ωB97M-V//ωB97X-D3(BJ) predicts that e + IrF(CO) → F + Ir(CO)+ + 2e (dissociative ionization, gas phase) (remark: not checked against measurements) has a thermochemical threshold Eth(0 K) of 12.66 eV.
CCSD(T)//ωB97X-D3(BJ) gives the gas-phase reaction e + WF2(NH2) → WF(NH2) + F⁺ + 2e (remark: not checked against measurements; a ground state's spin is unsure) a thermochemical threshold Eth(0 K) of 23.07 eV.
CCSD(T)//ωB97X-D3(BJ) gives e + FeOBr2 → Br + FeOBr+ + 2e (dissociative ionization, gas phase) (remark: not checked against measurements; some of this molecule's thresholds have a large triples correction; spin-contaminated) a thermochemical threshold Eth(0 K) of 11.87 eV.
B2GP-PLYP-D3(BJ)//ωB97X-D3(BJ) predicts that the gas-phase dissociative electron attachment e⁻ + ZrCl2(OMe) → ZrCl2⁻ + OCH3 (remark: not checked against measurements) has a thermochemical threshold Eth(0 K) of 3.89 eV.
B2GP-PLYP-D3(BJ)//ωB97X-D3(BJ) gives the gas-phase ion-pair formation e⁻ + Hdmap → CH3CH(CH2)OH⁺ (rearranged) + NMe2⁻ + e⁻ (parent molecule: 1-dimethylamino-2-propanol) (remark: not checked against measurements) a thermochemical threshold Eth(0 K) of 8.64 eV.
ωB97M-V//ωB97X-D3(BJ) predicts that the gas-phase dissociative ionization e⁻ + ZnH(NHtBu) → Zn(NHtBu)⁺ + H + 2 e⁻ (remark: not checked against measurements) has a thermochemical threshold Eth(0 K) of 10.92 eV.
r2SCAN-D4//ωB97X-D3(BJ) gives the gas-phase ion-pair formation e⁻ + OEt → MeCHO⁺ + H⁻ + e⁻ (parent molecule: ethoxyl radical) (remark: not checked against measurements; a structure keeps a stray imaginary mode) a thermochemical threshold Eth(0 K) of 10.04 eV.
ωB97M-V//ωB97X-D3(BJ) gives the gas-phase reaction e + InH(OH2) → In(OH2) + H⁺ + 2e (remark: not checked against measurements) a thermochemical threshold Eth(0 K) of 16.08 eV.